First-principles data

When Au2In3 (space group P-3m1) is calculated with HSE06, the D(E) averaged from about 0.4 eV below to about 0.4 eV above EF is 0.319 states/eV per atom.

We ran HSE06 on a Ca-for-Sr substitution (Ca_Sr) (site 2 of 2) in strontium tantalum aluminum oxide Sr3TaAl2O9 (space group P-3m1, #164) (1 out of 9) and found that its D(E) averaged from about 0.4 eV below to about 0.4 eV above EF is 0.290 states/eV per atom.

We ran PBEsol on a P-for-N substitution (P_N) in SnTi4SiN2 (space group P-6m2, #187) (1 out of 8) and found that its D(E) averaged from about 0.4 eV below to about 0.4 eV above EF is 0.598 states/eV per atom.

When a Ga-for-Pt substitution (Ga_Pt) in Pt-Cu compound PtCu3 (space group P63/mmc, #194) (dopant: Ga, 16.7%) is calculated with PBEsol, the D(E) averaged from about 0.4 eV below to about 0.4 eV above EF is 0.328 states/eV per atom.

We ran r2SCAN on a neutral Pt-on-vanadium antisite defect (Pt_V) in V-Ru-Co-Pt compound VRuCoPt (space group Pmmm, #47) (32-atom simulation cell) and found that its D(E) averaged from about 0.4 eV below to about 0.4 eV above EF is 0.870 states/eV per atom.

We ran r2SCAN+SOC on the W-Rh compound WRh3 (space group P63/mmc, #194) (remark: doubtful: the average over energy may be far from the value at the Fermi level itself, and can even change the other way) and found that its D(E) averaged from about 0.4 eV below to about 0.4 eV above EF is 0.690 states/eV per atom.

When a Sb-for-Si substitution (Sb_Si) in A15 Cr3Si (1 out of 8) is calculated with PBEsol, the D(E) averaged from about 0.4 eV below to about 0.4 eV above EF is 0.722 states/eV per atom.

We ran HSE06 on a Cl-for-O substitution (Cl_O) (4-fold site) in calcium copper oxide CaCu2O3 (space group Pmmn, #59) (1 out of 24) (remark: doubtful: the cells may differ in a second way, such as a distortion that only some of them made, so their differences needn't come from the stated change) and found that its D(E) averaged from about 0.4 eV below to about 0.4 eV above EF is 0.135 states/eV per atom.